Compound	Space group	Case	Functional	Remark	Result
the gas-phase dissociative ionization e⁻ + HfCl3(OEt) → HfCl3⁺ + OEt + 2 e⁻	-	-	CCSD(T)//ωB97X-D3(BJ)	not checked against measurements; a structure keeps a stray imaginary mode	thermochemical threshold E<sub>th</sub>(0 K) 13.27 eV
Re(0001) (clean surface)	-	ordered monolayer of the carboxylic acid C11H5F17O2 (R-COOH → RCOO* + ½ H2, R = 1H,1H,2H,2H-perfluorodecyl)	optB88-vdW on rev-vdW-DF2 geometries	this kind of calculation missed its lab check	optimal packing density among 2.54, 3.05 and 3.81 (lowest energy per molecule) 3.81 molecules/nm²
nitrided SiO<sub>2</sub> on the 4H-SiC{0001} faces	-	C atom (bonded to 1 H at 1.11 Å and 3 Si at 1.87 to 1.93 Å; bonded to the added H; 0.9 Å into the 4H-SiC from the interface at the Si face (0001) of 4H-SiC) at interstitial H (charge +1; 2.0 Å into the 4H-SiC from the interface at the Si face (0001) of 4H-SiC) in a stack	PBEsol ΔSCF on HSE06 geometries	atoms' shifts narrowly missed their lab check; one small model of the interface	defect-induced shift in the C 1s binding energy of the same atom 0.72 eV; initial-state contribution to the C 1s core-level shift relative to the same atom without the defect 0.65 eV; final-state relaxation contribution to the C 1s BE shift vs. the same atom with no defect 0.07 eV
wurtzite aluminium nitride	-	Si replacing Al complexed with Si replacing Al (Si<sub>Al</sub>–Si<sub>Al</sub>), charge 0, C1 but nearly Cs symmetry, local vibrational mode: the highest of 2, mainly a stretch of N-Si	r²SCAN	may lie within the host's longitudinal optical band	normalized kinetic energy distribution (KED) weight in the mode for a neighboring N atom 1.71 Å away from the defect's Si 0.60; fraction of the mode's kinetic energy on the defect Si atom that is closer to its nearest N 0.19
reaction Hf(CH3O)(MeCp)2* → Hf(MeCp)2* + CH3O* on Hf/N-terminated HfN(100)	-	-	harmonic transition-state theory on optB88-vdW//rev-vdW-DF2	the same calculation in rev-vdW-DF2 missed its lab check on barriers	decadic logarithm of the forward rate coefficient in s⁻¹ at 200 °C 2.8; decadic logarithm of the forward rate coefficient in s⁻¹ at 300 °C 4.6; decadic logarithm of the forward rate coefficient in s⁻¹ at 400 °C 6.0; log10 of the reverse rate constant in s⁻¹ at 300 °C, per site at unit coverages 5.1
reaction cyclo[C(CH<sub>3</sub>)(NCH<sub>3</sub>)N(CH<sub>3</sub>)SiH]* → cyclo[C(CH<sub>3</sub>)(NCH<sub>3</sub>)N(CH<sub>3</sub>)Si]* + H* on Ni/Si-terminated NiSi(010) (axes b < a < c)	-	-	harmonic transition-state theory on RPBE//rev-vdW-DF2	a bond is so stretched that an adsorbate may be little more than its pieces; only an estimate, as no saddle converged	log10 of the reverse rate constant in s⁻¹ at 300 °C, per site at unit coverages 8.6
amorphous InGaZnO4 (cooled at 270 K/ps)	-	O atom (neighbours Ga at 1.82 Å (which has 4 O), Ga at 1.94 Å (5 O), Zn at 1.99 Å (4 O)), defect-free, quenched sample 8, 1 eV broadening, energy scale calibrated to ZnO's measured peak	r2SCAN with half a core hole	such values missed their lab check; a learned potential made the glass	leading-edge position of the O K-edge XAS at σ<sub>abs</sub> = 0.25 Mb 531.96 eV; E<sub>centroid</sub> (O K-edge XAS, 528–548 eV) 539.46 eV; 1st peak energy in O K-XANES (of 4 peaks) 534.3 eV; photon energy of O K-edge absorption peak 2 of 4 536.3 eV; E<sub>peak</sub> (O K-edge absorption, peak 3 of 4) 538.6 eV; oxygen K-edge absorption peak energy (4th of 4 peaks) 544.1 eV
O_i in a-In-Ga-Zn-O (In:Ga:Zn = 2:1:1)	-	where, in charge state 0, a peroxide bond joins an O with 2.25 and 2.34 Å bonds to In and an O with 2.23, 2.29 and 2.30 Å bonds to In	HISS	a learned potential made the glass; not checked against measurements, and a related check on crystals missed; a single hole may be bound too weakly; one site in one model; includes a lasting rearrangement of the glass	(0/1-) level's depth below the conduction band minimum 0.62 eV; (1-/2-) level's depth below the conduction band minimum 1.78 eV; (1-/2-) level relative to the valence band maximum 1.26 eV
cubic boron nitride	-	N-site vacancy complexed with C replacing N (V<sub>N</sub>–C<sub>N</sub>), charge +1, Cs symmetry, local vibrational mode: the only one, mainly a stretch of B-C	r²SCAN	may lie within the host's longitudinal optical band	harmonic vibrational frequency 1351 cm^-1; harmonic vibrational wavenumber after ¹²C → ¹³C isotopic substitution of the defect's C 1330 cm^-1; harmonic wavenumber ω for ¹⁰B labeling of a single ¹¹B site located 1.49 Å from the defect C atom 1378 cm^-1
tetragonal stannous oxide	-	N replacing O complexed with F replacing O (N<sub>O</sub>–F<sub>O</sub>), in the q = 0 charge state	r²SCAN	-	Sn Bader charge (mean of 2 atoms, 1.9 Å from defect centre) 1.25 e; O Bader charge (mean of 2 atoms, 2.9 Å from defect centre) -1.31 e; O Bader charge (mean of 2 atoms, 3.1 Å from defect centre) -1.32 e; Sn Bader charge (mean of 2 atoms, 3.2 Å from defect centre) 1.25 e; Sn Bader charge (mean of 2 atoms, 3.3 Å from defect centre) 1.33 e; q<sub>Bader</sub>(O) for one atom 4.0 Å from the defect center -1.31 e
amorphous Ga-Zn oxide (Ga:Zn = 1:1)	-	O atom (bonded to 1 Ga and 2 Zn; 3.72 Å from the defect) at interstitial H (charge -1; as H on metal; nearest metals Ga at 1.5 Å, Zn at 2.1 Å, Ga at 2.7 Å, Zn at 2.9 Å and Ga at 3.1 Å)	LAK on r2SCAN geometries	such values missed their lab check; a learned potential made the glass; usually not the lowest form at this charge	C_Q(¹⁷O) 4.57 MHz
amorphous 2:1:3 indium-gallium-zinc oxide	-	Zn atom (bonded to 4 O at 1.93 to 2.08 Å), quenched structure 7, no defects	HSE06 on r2SCAN geometries	such values missed their lab check; a learned potential made the glass	electric quadrupole interaction constant C_Q(⁶⁷Zn) 25.5 MHz
InAlP2	P-4m2	Cl on P's site, with the pure elements as reservoirs	HSE06	not checked against measurements	defect formation enthalpy with the Fermi energy at midgap 0.81 eV; equilibrium charge state for a mid-gap Fermi level 2 e; E<sub>form</sub> at the VBM (q = +2) -1.45 eV; E<sub>form</sub> at the VBM (q = 0) 1.10 eV
Al<sub>8</sub>SbAs<sub>7</sub>	F-43m	interstitial Cr (Cr<sub>i</sub>), ordered phase of the alloy	DD-RSH-CAM	a lower state may be missing; a further charge may be stable; this method missed its lab check	lowest charge state that is stable 0.00 e
attack by two HF(aq) on the SiN_x model cluster Si(NH<sub>2</sub>)F<sub>2</sub>-NHSiH<sub>3</sub> with rupture of the Si–N bond	-	1 M pre-complexed etchant, +3 explicit H2O, associative route, alternative to the lowest route found	PBE0-D3(BJ)/SMD//B3LYP-D4	this method missed its lab check; rough, as a constrained structure stands in for a saddle; ωB97M-V's Si-N barriers are far below those from measured etch rates	free energy of activation ΔG<sub>act</sub> (25 °C, max. rise from reactants or any prior minimum) 53.2 kJ/mol
gas-phase dissociative ionization e⁻ + SeH(OSiMe3) → SeH⁺ + OSiMe3 + 2 e⁻	-	-	ωB97M-V//ωB97X-D3(BJ)	not checked against measurements	thermochemical threshold E<sub>th</sub>(0 K) 12.41 eV